Calculated properties

[G0W0 from r2SCAN (with r2SCAN's spin-orbit coupling added)] rutile SnO₂: calculated least direct gap by G0W0 with spin-orbit coupling = 3.32 eV, calculated excess of the least direct gap over the band gap by G0W0 with spin-orbit coupling = 0.00 eV
[DFT-r2SCAN] BaPd₂In₃ in Cmcm, #63: formation energy = -0.64 eV/atom
[DFT-r2SCAN] Sr2Pt4ZnSi3 in P-4m2, (101) surface: surface energy = 1.06 J/m2
[DFT-r2SCAN] Ti₃Cu₂O in P4₁32, #213: formation energy = -1.03 eV/atom
[r2SCAN+U] alpha-Cu₃V₂O₈ (remark: without LO-TO splitting): highest zone-center phonon = 916 cm-1
[DFT-HSE06] Zn₂MoO₄(SO₃) in P2₁, #4: formation energy = -1.61 eV/atom
[r2SCAN+D3] Cu₃SbSe₃ in Pnma, #62: strongest Raman line above 50 cm⁻¹ = 212 cm⁻¹, scattering efficiency of the strongest Raman line above 50 cm⁻¹ = 34172.7 10⁻⁹ per cm and steradian, scattering efficiency of all the Raman lines above 50 cm⁻¹, longitudinal ones aside = 91136.6 10⁻⁹ per cm and steradian, share of the strongest Raman line in the spectrum's area = 37 %, highest vibration at Γ, without the longitudinal shift = 230 cm⁻¹
[DFT-r2SCAN] Sr₂W₂N₅ in C2/m, #12: shear modulus = 53 GPa, Young's modulus = 137 GPa